Formula; Space group; System; Functional; Result
Ra2GeO4; I4/mmm; (100) surface, 10.1 Å film; DFT-HSE06; "average nearest-neighbor distance ⟨d_NN⟩ 2.133 Å; film thickness t from the outermost nuclear positions 8.225 Å; minimum interatomic distance 1.812 Å"
(110)-oriented IrRhAl₂ surface; No. 225; 8.4 Å thin film; DFT-r2SCAN; "average nearest-neighbor distance ⟨d_NN⟩ 2.535 Å; film thickness t from the outermost nuclear positions 6.468 Å; minimum interatomic distance 2.490 Å"
(0001)-oriented Ta₃Mo₄ surface; No. 166; 19.5 Å thin film; DFT-r2SCAN; "average nearest-neighbor distance ⟨d_NN⟩ 2.692 Å; film thickness t from the outermost nuclear positions 18.19 Å; minimum interatomic distance 2.560 Å"
Fe4Pt; I4/m; (110) surface, 4.6 Å film; DFT-r2SCAN; "average nearest-neighbor distance ⟨d_NN⟩ 2.428 Å; film thickness t from the outermost nuclear positions 3.731 Å; minimum interatomic distance 2.392 Å"
NiGe (nickel monogermanide); -; (10-10) film, about 10 Å thick, with cobalt in place of the outermost nickel; DFT-PBEsol; "average nearest-neighbor distance ⟨d_NN⟩ 2.386 Å; thickness excluding van der Waals radii 8.545 Å; first-neighbor distance from a substitutional site to the film's host atoms 2.286 Å"
(010)-oriented Pd₂Cu₃Ga₈ surface; No. 65; 6.1 Å thin film; DFT-r2SCAN; "average nearest-neighbor distance ⟨d_NN⟩ 2.498 Å; film thickness t from the outermost nuclear positions 5.421 Å; minimum interatomic distance 2.444 Å"
(112̄0)-oriented ZnAl₄As₄Se surface; No. 160; 4.0 Å thin film; DFT-HSE06; "average nearest-neighbor distance ⟨d_NN⟩ 2.378 Å; film thickness t from the outermost nuclear positions 2.492 Å; minimum interatomic distance 2.365 Å"
Co2AlSi2; P-3m1; (10-10) surface, 6.7 Å film; DFT-r2SCAN; "average nearest-neighbor distance ⟨d_NN⟩ 2.259 Å; film thickness t from the outermost nuclear positions 5.515 Å; minimum interatomic distance 2.246 Å"